First-principles data

Task: estimate the ωB97M-V without VV10//ωB97X-D3(BJ) result for gaseous AgCl(PH3) (name: chloro(phosphine)silver) (remark: not checked against measurements).
Answer: static isotropic electronic polarizability α<sub>iso</sub> 10.6 Å³

Q: What does ωB97M-V//ωB97X-D3(BJ) give for the reaction Se(NCO)<sub>2</sub>(g) → Se(NCO)(g) + NCO(g) (remark: not checked against measurements)?
A: The dissociation energy at 0 K is 2.44 eV.

Q: What does r2SCAN-D4/SMD//B3LYP-D4 with no outer waters give for the aqueous conversion of [Zn(H2P2O7)(H2O)4] (octahedral, singlet, ligand bound by 2 phosphoryl O, protonated at phosphoryl O ×2) to [Zn(H2P2O7)(H2O)5] (octahedral, singlet, ligand bound by 1 phosphoryl O, protonated at phosphoryl O ×2) (balanced by liquid water; ligand, in any protonation state: pyrophosphate) (remark: not checked against measurements)?
A: The ΔG° at 25 °C is 5.9 kJ/mol.

Q: What does DFT-r2SCAN give for an O atom (bonded to 2 In and 2 Zn; to 2 In and 1 Zn without the defect; 2.96 Å from the defect) at an O vacancy (charge +2; the missing O was bonded to 1 In and 3 Zn; nearest metals Zn at 2.0 Å, Zn at 2.0 Å, Zn at 2.3 Å, In at 2.7 Å and In at 3.3 Å) in amorphous In-Zn oxide (In:Zn = 2:1) (remark: such values missed their lab check; a learned potential made the glass)?
A: The C_Q(¹⁷O) is 2.55 MHz and the EFG tensor asymmetry is 0.78.

Task: estimate the r2SCAN+rVV10 result for a substrate-free film of 10 cation layers cut parallel to (11-20) from a wurtzite-type GaN crystal (P63mc) (with 1 H2O taken up on each face per 29 Å² cell) (remark: the same calculation in HSE06 missed its lab check; sensitive to the arrangement of H; the k-mesh can miss a band edge).
Answer: IP (bulk VBM, average of both sides) 6.93 eV

Task: estimate the r2SCAN+rVV10 result for Zr-doped rutile TiO<sub>2</sub> (1 Zr replacing Ti in 8 formula units) ((001) film at -2% biaxial strain, space group C2/m, the ideal rutile cell's axes a ≤ b) (remark: not checked against measurements).
Answer: unit-cell dimension a 4.533 Å, b-axis lattice constant 4.533 Å, c-axis lattice constant 3.032 Å, cell volume divided by the number of formula units 31.15 Å³ and largest absolute difference between a cell angle and 90° 0.7 °

Q: What does r2SCAN with semicore states give for an O atom (bonded to 2 Ga and 1 Zn at 1.81 to 1.97 Å) in amorphous multicomponent oxide with In, Ga and Zn cations in a mole ratio of 1:3:2 (defect-free, quenched sample 7) (remark: such values missed their lab check; a learned potential made the glass)?
A: The C_Q(¹⁷O) is 5.74 MHz.

Task: estimate the ωB97M-V//ωB97X-D3(BJ) result for the gas-phase dissociation BF3(py) → BF2(py) + F (py: pyridine) (remark: not checked against measurements).
Answer: dissociation energy at 0 K 5.75 eV

Q: What does DFT-r2SCAN give for the point defect O<sub>As</sub> in GaAs (neutral, 1 unpaired electron, O relaxed off the site)?
A: The O displacement from the ideal lattice site is 0.61 Å.

Task: estimate the PBE0-D3(BJ) result for the gas-phase reaction MoO2(NH2)2 → MoO2(NH2) + NH2 (remark: not checked against measurements).
Answer: enthalpy of bond dissociation at 298 K 366.8 kJ/mol and entropy of reaction, ΔS<sub>rxn</sub> (T = 298 K, P = 1 bar) 169 J/(mol K)

Task: estimate the DFT-r2SCAN result for the point defect F<sub>O</sub> in sapphire (Al<sub>2</sub>O<sub>3</sub>) (charge -1).
Answer: net atomic charge from Bader analysis for one Al atom 1.6 Å from the center of the defect 1.84 e, net atomic charge from Bader analysis for one Al atom 1.8 Å from the center of the defect 2.51 e, net atomic charge from Bader analysis for one Al atom 2.2 Å from the center of the defect 2.45 e, net atomic charge from Bader analysis for one Al atom 2.4 Å from the center of the defect 1.89 e, net atomic charge from Bader analysis for one O atom 2.5 Å from the center of the defect -1.67 e and q<sub>Bader</sub>(O) averaged over 3 atoms 2.6 Å from the defect center -1.66 e

Task: estimate the r2SCAN-D4//PBE0-D3(BJ) result for the gas-phase reaction Al(NHtBu)3 → Al(NH2)(NHtBu)2 + Me2C=CH2 (remark: not checked against measurements).
Answer: one-step enthalpy of the transition state relative to the reactants at 298 K 265.0 kJ/mol

Q: What does r2SCAN with HSE06 band edges give for the point defect Se<sub>O</sub> in hexagonal La<sub>2</sub>O<sub>3</sub> (P-3m1) (on the 1a site with 6 La + 6 O neighbours at a mean 2.94 Å, with the pure elements as reservoirs) (remark: not checked against measurements)?
A: The E<sub>form</sub> (E<sub>F</sub> at midgap) is 3.24 eV and the equilibrium charge state for a mid-gap Fermi level is 0.00 e.

Task: estimate the LDA on r2SCAN+rVV10 geometries result for a Pbcn ZrO<sub>2</sub> (001) slab in vacuum (6 cation layers) (indexed on a 5.0 × 5.6 × 5.2 Å cell, with 2 H2O taken up on each face per 28 Å² cell) (remark: the same calculation in r2SCAN+rVV10 missed its lab check; the Pbcn crystal isn't quite a minimum; it may have no barrier to the lower form; only metastable).
Answer: surface energy (mean of both faces, relative to the crystal and free H2O at 0 K) -0.6 J/m²

Q: What does LAK on r2SCAN geometries give for an O atom (bonded to 1 Ga and 2 Zn; 3.26 Å from the defect) at interstitial H (charge +1; as a hydroxyl; nearest metals Zn at 2.5 Å, In at 2.7 Å, In at 2.8 Å, In at 3.2 Å and In at 3.2 Å) in amorphous multicomponent oxide with In, Ga and Zn cations in a mole ratio of 2:1:1 (remark: such values missed their lab check; a learned potential made the glass)?
A: The C_Q(¹⁷O) is 4.95 MHz.

Task: estimate the DFT (LDA) result for Gd-doped wurtzite Al<sub>0.75</sub>Sc<sub>0.25</sub>N with Gd on 4.17% of cation sites (stress-free, one quasi-random Al34Sc12Gd2N48 cell) (remark: the same calculation in r2SCAN+rVV10 missed its lab check).
Answer: in-plane optical dielectric constant (perpendicular to c) 5.34 and ε∞ (E ∥ c) 5.55

Q: What does ωB97M-V//ωB97X-D3(BJ) give for gaseous S2Cl2 (name: disulfur dichloride)?
A: The IE_v is 9.96 eV, the adiabatic ionization potential is 9.35 eV and the EA_ad is 1.98 eV.

Task: estimate the r2SCAN+rVV10 result for an O atom (bonded to C, and to 2 Ru of the surface) of intact adsorbed HCHO on O-precovered Ru(0001) (0.25 ML, hcp sites, 2×2) (coverage 0.99 per nm²).
Answer: bond distance R(O–C) 1.41 Å, minimum O–Ru bond distance to the substrate 2.10 Å, longest adsorbate–surface O–Ru bond 2.11 Å and Δz above the uppermost heavy atom of the adsorbate-free surface 0.6 Å

Task: estimate the LAK ΔSCF on r2SCAN geometries result for the metal atom (of those within 4 Å) whose 1s level changes most at interstitial H (charge +1) in amorphous multicomponent oxide with In, Ga and Zn cations in a mole ratio of 5:1:3 (remark: not checked against measurements; a learned potential made the glass; without the cell's charged background, about 0.2 eV higher per unit of positive charge; some sites aren't minima in HSE06; some sites include a lasting rearrangement of the glass).
Answer: average Zn 2p binding energy shift for 6 sites occupied by Zn, with respect to the Zn average in the defect-free film 0.12 eV, lowest Zn 2p binding energy shift among 6 Zn sites with respect to the Zn average in the defect-free film -0.19 eV and Zn 2p core-level binding energy shift relative to the Zn average in the defect-free film (maximum over 6 sites where the atom is Zn) 0.32 eV

Q: What does ωB97M-V//ωB97X-D3(BJ) give for e + GaF → Ga+ + F- + e (ion-pair production, gas phase) (remark: not checked against measurements)?
A: The E<sub>th</sub> (thermochemical, 0 K) is 8.55 eV.

Q: What does PBE0-D3(BJ) give for the gas-phase reaction Al(SiMe3)Cl2 → AlCl2 + SiMe3 (remark: not checked against measurements)?
A: The enthalpy of bond dissociation at 298 K is 289.0 kJ/mol and the entropy of reaction, ΔS<sub>rxn</sub> (T = 298 K, P = 1 bar) is 162 J/(mol K).

Task: estimate the HISS result for the point defect B<sub>i</sub> in 4H-SiC (P6<sub>3</sub>mc) (net spin 0 μB at charge +3 and 1 μB at charge +2, in a metastable form at charge +2) (remark: such values missed their lab check).
Answer: E<sub>rel</sub> (q = +3, from the q = +2 geometry) 1.01 eV

Task: estimate the RPBE//r2SCAN+rVV10 result for a neutral Zn atom on Ga's site in bare GaP(001)(2×4) mixed-dimer surface (2.36 nm² cell) (remark: r2SCAN+rVV10 missed its lab check).
Answer: ΔE<sub>seg</sub> from layer 6 to the surface layer, negative when the atom prefers the surface layer 0.10 eV, segregation energy from the sixth atomic layer to the second atomic layer (a fourfold site next to one cation) (negative if favourable) -0.05 eV, segregation energy from the sixth atomic layer to the second atomic layer (a fourfold site next to two cations) (negative if favourable) -0.12 eV, segregation energy from the sixth atomic layer to the second atomic layer (a threefold site next to one cation) (negative if favourable) -0.39 eV and segregation energy from the sixth to the fourth atomic layer, negative if favourable -0.19 eV

Q: What does RPBE give for P migration by the vacancy mechanism in rock-salt ZrN (Fm-3m) (path: the lowest for long-range travel, on N's site, paired with a vacancy of N) (remark: not checked against measurements)?
A: The activation barrier for hopping is 3.66 eV, the volume of migration, defined as +∂E<sub>m</sub>/∂p is 4.3 Å³, the dE_m/dε for in-plane biaxial strain, (001) plane (ε > 0 in tension, min. over orientations) is -367 meV/%, the strain derivative of the migration barrier for biaxial strain in the (001) plane (tensile positive), maximum over orientations is 34 meV/%, the smallest signed change in migration barrier per unit tensile strain over all orientations, uniaxial stress along [100] is -151 meV/% and the maximum strain derivative of the migration barrier over orientations, uniaxial stress along [100] (tensile strain positive) is 178 meV/%.